Calculated properties

Formula  Symmetry  System  Method  Result
Y3RhPt2Al2Sn  Amm2  119Sn Mössbauer spectrum  r2SCAN  Sn isomer shift relative to CaSnO₃ or SnO₂ 1.72 mm/s; quadrupole splitting ΔEQ of Sn 0.44 mm/s; tin electric field gradient (Vzz) -5.13 ×10²¹ V/m²; EFG asymmetry parameter η at the Sn site 0.52
Sr₃Ag₄Sn₂  C2/m  Sn-119 Mossbauer data  r2SCAN  Sn isomer shift relative to CaSnO₃ or SnO₂ 1.99 mm/s; quadrupole splitting ΔEQ of Sn -1.12 mm/s; tin electric field gradient (Vzz) 13.1 ×10²¹ V/m²; EFG asymmetry parameter η at the Sn site 0.39
CaIn6Sn2  P-3m1  119Sn Mössbauer spectrum  r2SCAN  Sn isomer shift relative to CaSnO₃ or SnO₂ 2.43 mm/s; quadrupole splitting ΔEQ of Sn 0.37 mm/s; tin electric field gradient (Vzz) -4.49 ×10²¹ V/m²; EFG asymmetry parameter η at the Sn site 0.00
Y₃Ir₂PtSn₃  P-62m  Sn-119 Mossbauer data  r2SCAN  Sn isomer shift relative to CaSnO₃ or SnO₂ 1.63 mm/s; quadrupole splitting ΔEQ of Sn 0.81 mm/s; tin electric field gradient (Vzz) -9.72 ×10²¹ V/m²; EFG asymmetry parameter η at the Sn site 0.12
CsRbSnTeS₂  C2/m  Sn-119 Mossbauer data  r²SCAN+rVV10  Sn isomer shift relative to CaSnO₃ or SnO₂ 1.45 mm/s; quadrupole splitting ΔEQ of Sn 1.28 mm/s; tin electric field gradient (Vzz) -13.8 ×10²¹ V/m²; EFG asymmetry parameter η at the Sn site 0.87
BaInSn  P6₃/mmc  Sn-119 Mossbauer data  r2SCAN  Sn isomer shift relative to CaSnO₃ or SnO₂ 2.04 mm/s; quadrupole splitting ΔEQ of Sn 0.76 mm/s; tin electric field gradient (Vzz) -9.15 ×10²¹ V/m²; EFG asymmetry parameter η at the Sn site 0.00
SnSiSe₄  P-42c  Sn-119 Mossbauer data  r²SCAN+rVV10  Sn isomer shift relative to CaSnO₃ or SnO₂ 1.65 mm/s; quadrupole splitting ΔEQ of Sn -0.31 mm/s; tin electric field gradient (Vzz) 3.75 ×10²¹ V/m²; EFG asymmetry parameter η at the Sn site 0.00
PaCu₂Sn  P6₃/mmc  Sn-119 Mossbauer data  r2SCAN  Sn isomer shift relative to CaSnO₃ or SnO₂ 1.53 mm/s; quadrupole splitting ΔEQ of Sn 0.64 mm/s; tin electric field gradient (Vzz) -7.73 ×10²¹ V/m²; EFG asymmetry parameter η at the Sn site 0.00
Na2SnH2F8  C2/m  119Sn Mössbauer spectrum  r2SCAN  Sn isomer shift relative to CaSnO₃ or SnO₂ -0.28 mm/s; quadrupole splitting ΔEQ of Sn -0.58 mm/s; tin electric field gradient (Vzz) 7.02 ×10²¹ V/m²; EFG asymmetry parameter η at the Sn site 0.09
Au₂SnTe₃  C2/m  Sn-119 Mossbauer data  r²SCAN+rVV10  Sn isomer shift relative to CaSnO₃ or SnO₂ 2.51 mm/s; quadrupole splitting ΔEQ of Sn 0.87 mm/s; tin electric field gradient (Vzz) -10.3 ×10²¹ V/m²; EFG asymmetry parameter η at the Sn site 0.35
Li2CdSnS4  Pmn21  119Sn Mössbauer spectrum  r2SCAN  Sn isomer shift relative to CaSnO₃ or SnO₂ 1.27 mm/s; quadrupole splitting ΔEQ of Sn 0.04 mm/s; tin electric field gradient (Vzz) -0.47 ×10²¹ V/m²; EFG asymmetry parameter η at the Sn site 0.61
Rb₂Au₂SnS₄  P-1  Sn-119 Mossbauer data  r²SCAN+rVV10  Sn isomer shift relative to CaSnO₃ or SnO₂ 1.39 mm/s; quadrupole splitting ΔEQ of Sn 0.35 mm/s; tin electric field gradient (Vzz) -3.94 ×10²¹ V/m²; EFG asymmetry parameter η at the Sn site 0.73
Rh₅Sn  C2/m  Sn-119 Mossbauer data  r2SCAN  Sn isomer shift relative to CaSnO₃ or SnO₂ 1.24 mm/s; quadrupole splitting ΔEQ of Sn 0.22 mm/s; tin electric field gradient (Vzz) -2.68 ×10²¹ V/m²; EFG asymmetry parameter η at the Sn site 0.26
Sr₄Pd₃Sn  Pmm2  Sn-119 Mossbauer data  r2SCAN  Sn isomer shift relative to CaSnO₃ or SnO₂ 1.98 mm/s; quadrupole splitting ΔEQ of Sn -0.75 mm/s; tin electric field gradient (Vzz) 8.16 ×10²¹ V/m²; EFG asymmetry parameter η at the Sn site 0.82
Ba₃Au₂Sn₂  C2/m  Sn-119 Mossbauer data  r2SCAN  Sn isomer shift relative to CaSnO₃ or SnO₂ 2.06 mm/s; quadrupole splitting ΔEQ of Sn -0.96 mm/s; tin electric field gradient (Vzz) 10.9 ×10²¹ V/m²; EFG asymmetry parameter η at the Sn site 0.58
RbSnSbI₆  P312  Sn-119 Mossbauer data  r²SCAN+rVV10  Sn isomer shift relative to CaSnO₃ or SnO₂ 4.08 mm/s; quadrupole splitting ΔEQ of Sn 0.01 mm/s; tin electric field gradient (Vzz) -0.155 ×10²¹ V/m²; EFG asymmetry parameter η at the Sn site 0.00
ZrCoIrSn  F-43m  Sn-119 Mossbauer data  r2SCAN  Sn isomer shift relative to CaSnO₃ or SnO₂ 1.16 mm/s; quadrupole splitting ΔEQ of Sn 0.00 mm/s
RhPdAuSn  F-43m  Sn-119 Mossbauer data  r2SCAN  Sn isomer shift relative to CaSnO₃ or SnO₂ 1.46 mm/s; quadrupole splitting ΔEQ of Sn 0.00 mm/s
Sr3SnTe4  P4/mmm  119Sn Mössbauer spectrum  r²SCAN+rVV10  Sn isomer shift relative to CaSnO₃ or SnO₂ 3.70 mm/s; quadrupole splitting ΔEQ of Sn -0.13 mm/s; tin electric field gradient (Vzz) 1.58 ×10²¹ V/m²; EFG asymmetry parameter η at the Sn site 0.00
TiMo₂Sn  Ama2  Sn-119 Mossbauer data  r2SCAN  Sn isomer shift relative to CaSnO₃ or SnO₂ 1.38 mm/s; quadrupole splitting ΔEQ of Sn 0.14 mm/s; tin electric field gradient (Vzz) 1.48 ×10²¹ V/m²; EFG asymmetry parameter η at the Sn site 0.99
Sr3In9Sn2  Immm  119Sn Mössbauer spectrum  r2SCAN  Sn isomer shift relative to CaSnO₃ or SnO₂ 2.57 mm/s; quadrupole splitting ΔEQ of Sn 0.82 mm/s; tin electric field gradient (Vzz) -9.51 ×10²¹ V/m²; EFG asymmetry parameter η at the Sn site 0.46
HgSnCl4  C2/c  119Sn Mössbauer spectrum  r²SCAN+rVV10  Sn isomer shift relative to CaSnO₃ or SnO₂ 4.00 mm/s; quadrupole splitting ΔEQ of Sn 0.72 mm/s; tin electric field gradient (Vzz) -8.57 ×10²¹ V/m²; EFG asymmetry parameter η at the Sn site 0.33
Sr2Zn4SnGe3  P-4m2  119Sn Mössbauer spectrum  r2SCAN  Sn isomer shift relative to CaSnO₃ or SnO₂ 2.12 mm/s; quadrupole splitting ΔEQ of Sn 1.50 mm/s; tin electric field gradient (Vzz) -18.0 ×10²¹ V/m²; EFG asymmetry parameter η at the Sn site 0.00
Na₂ZnSnO₄  P2/m  Sn-119 Mossbauer data  r2SCAN  Sn isomer shift relative to CaSnO₃ or SnO₂ 0.31 mm/s; quadrupole splitting ΔEQ of Sn 0.93 mm/s; tin electric field gradient (Vzz) -10.6 ×10²¹ V/m²; EFG asymmetry parameter η at the Sn site 0.61